Simulation summary

formula  symmetry  case  theory  remark  result
Ru(chd) adsorbed on Ru(0001) precovered with 1.9 C6H6 per nm²  -  1.59 nm² cell, chd: 1,3-cyclohexadiene  rev-vdW-DF2  this method missed its lab check on clean surfaces; the clean surface's cell may differ in width  ΔΔE_ads vs. clean surface (positive = weaker binding) 0.39 eV
cleavage of fluorine from surface-bound WF₆, with WF₅ and F both staying adsorbed, on tetragonal WSi₂(112) terminated by silicon  -  -  RPBE//rev-vdW-DF2  this method puts whole depositions too far uphill  ΔE_r (each adsorbed species calculated separately) -1.07 eV
gaseous TiCl4(NCMe)  -  name: (acetonitrile)tetrachlorotitanium  ωB97M-V//ωB97X-D3(BJ)  -  Cl 3p character of the orbital vacated on vertical ionization 98 %; root-mean-square radius of the orbital emptied on vertical ionisation 2.1 angstrom
dissociation of adsorbed Al(CH₃CH(CH₂)CH₃)2 into adsorbed Al(CH₃CH(CH₂)CH₃) and CH₃CH(CH₂)CH₃ on Al/Rh-terminated RhAl(110)  -  -  harmonic transition-state theory on r2SCAN+rVV10//rev-vdW-DF2  the same calculation in rev-vdW-DF2 missed its lab check on barriers  log10 of the forward rate constant in s⁻¹ at 200 °C 8.4; log10 of the forward rate constant in s⁻¹ at 300 °C 9.1; log10 of the forward rate constant in s⁻¹ at 400 °C 9.6; common logarithm of the rate constant of the back reaction in s⁻¹ per site, at 300 °C and unit coverages 9.3
gallium nitride  -  Re_Ga  HSE06 hybrid DFT  a further charge may be stable  minimum stable charge state 0.00 e
pre-reaction complex of the gas-phase addition WOF₄ + NH₃ → W(NH₂)(OH)F₄  -  spin singlet  ωB97X-D3(BJ)  -  entropy difference ΔS vs. free reactants (298 K, 1 bar) -133.8 J/(mol K); Hirshfeld charge of the first reactant fragment -0.33 e
N at the Mo(110)/TiN(001) coincidence interface  -  1 solute per 0.84 nm², 12:10 surface unit cell match, twist angle 26.2°, TiN strain -1.9% and -4.1%  r2SCAN meta-GGA  not checked against measurements; an idealized interface, with no sites tried inside the TiN; the fracture surfaces are metastable  free-surface segregation energy from an interstitial site in bulk Mo (negative if bound), solute on the TiN fracture surface 0.64 eV
β-Si3N4  P63/m  interstitial C, charge -2, C1 symmetry, atom: the defect's C, with 1 N and 3 Si as neighbours  HSE06 at r2SCAN's lattice  -  Einstein wavenumber ν̃_E in the stiffest direction with the remaining atoms held fixed 932 cm-1
amorphous InGaZnO4  -  In atom (neighbours O at 2.00, 2.13 and 2.15 Å; H at 1.73 Å; nearest metal Zn at 3.29 Å; 1.73 Å from the defect) at an O vacancy holding one H (charge -1; as H on metal; the missing O was bonded to 3 In and 1 Zn; nearest metals Zn at 1.5 Å, Zn at 1.7 Å, Zn at 1.8 Å, Zn at 2.4 Å and Zn at 3.2 Å)  LAK on r2SCAN geometries  such values missed their lab check, which had only other elements; a learned potential made the glass; metals trap two of the electrons, and in HSE06 such forms are almost never as stable as charge +1; includes a lasting rearrangement of the glass  C_Q (e²qQ/h) of ¹¹⁵In -410 MHz; EFG asymmetry parameter η 0.25
amorphous In-Ga-Zn oxide (In:Ga:Zn = 4:1:1)  -  In atom (bonded to 5 O at 2.04 to 2.29 Å), defect-free, quenched sample 4  HSE06 on r2SCAN geometries  such values missed their lab check, which had only other elements; a learned potential made the glass; the sign means little, as η is near 1  C_Q (e²qQ/h) of ¹¹⁵In 152 MHz
Nb(NtBu)(NEt2)3 adsorbed on bare Cu(111)  -  molecularly adsorbed at 0.67 per nm²  r2SCAN+rVV10  -  Bader charge on the adsorbate (net, positive for electron loss) 0.01 e; Φ(with adsorbate) − Φ(without adsorbate) -1.06 eV
amorphous Ga2O3  -  Ga atom (bonded to 5 O; 2.62 Å from the defect) at interstitial H (charge +1; as a hydroxyl; nearest metals Ga at 2.5 Å, Ga at 2.6 Å, Ga at 2.6 Å, Ga at 3.2 Å and Ga at 3.3 Å)  LAK on r2SCAN geometries  such values missed their lab check; a learned potential made the glass  C_Q(⁷¹Ga) 20.7 MHz